Computed values

## ZrTaB4 [P6/mmm], W-for-Zr substitution, 1 in 4
GGA-PBEsol results
density of states within about 0.4 eV of the Fermi level: 0.280 states/eV per atom

## NbMoS3Se [P3m1], Br-for-Se substitution, 1 in 4
PBE+D3(BJ) results
density of states within about 0.4 eV of the Fermi level: 0.284 states/eV per atom

## Fe3CoNi4B4 [Amm2]
GGA-PBEsol results
density of states within about 0.4 eV of the Fermi level: 0.890 states/eV per atom
spin polarisation near the Fermi level: -21.64 %
largest spin moment on one atom: 1.705 μB
energy of mixing from FeNiB and CoNiB in the Fmmm structure: 3.786 meV/atom

## WTi3Se5TeS2 [P3m1]
optB88-vdW results
density of states within about 0.4 eV of the Fermi level: 0.396 states/eV per atom

## PtAuSn4 [R-3m], Pb substituting for Sn (10-fold site), 1 in 16
GGA-PBE results
remark: doubtful
density of states within about 0.4 eV of the Fermi level: 0.480 states/eV per atom

## Na4CaCS [P-6m2], neutral C vacancy, 28-atom cell
GGA-PBEsol results
remark: doubtful
density of states within about 0.4 eV of the Fermi level: 0.244 states/eV per atom

## Ba2Sr2HfNbTi2O12 [P-4m2]
r²SCAN results
remark: doubtful
density of states within about 0.4 eV of the Fermi level: 0.174 states/eV per atom

## Pt3Li3ZnSn [Pmm2]
GGA-PBE results
density of states within about 0.4 eV of the Fermi level: 0.401 states/eV per atom

## Ta2TiC3 [C2/m], under -0.75% of biaxial strain in the (11-20) plane ({110} on the underlying cubic axes)
GGA-PBE results
density of states within about 0.4 eV of the Fermi level: 0.313 states/eV per atom

## Co2CuAg [P-6m2]
AM05 results
density of states within about 0.4 eV of the Fermi level: 1.133 states/eV per atom
spin polarisation near the Fermi level: -69.92 %
largest spin moment on one atom: 1.719 μB

## Ti2IrPtSi4 [Pm], Hf-for-Ti substitution (site 2 of 2), 1 in 8
GGA-PBE results
density of states within about 0.4 eV of the Fermi level: 0.455 states/eV per atom

## YNi2B2C [I4/mmm], Cu-for-Ni substitution, 25% Cu
r²SCAN results
density of states within about 0.4 eV of the Fermi level: 0.441 states/eV per atom

## Ti2AlN3 [P-1], neutral Al-site vacancy, 36-atom cell
optB88-vdW results
density of states within about 0.4 eV of the Fermi level: 0.249 states/eV per atom

## CoPd2NiGe4 [Pm], Ga-for-Ge substitution (site 1 of 4), 12.5% Ga
LDA results
density of states within about 0.4 eV of the Fermi level: 0.345 states/eV per atom

## Fe3CoB4 [Amm2], Ni substituting for Fe (site 1 of 2), 1 in 9
GGA-PBEsol results
density of states within about 0.4 eV of the Fermi level: 0.693 states/eV per atom
spin polarisation near the Fermi level: -32.86 %
net spin moment of the cell: 6.01 μB
largest spin moment on one atom: 0.867 μB

## K2RuMoO6 [P4/mmm]
r²SCAN results
density of states within about 0.4 eV of the Fermi level: 0.320 states/eV per atom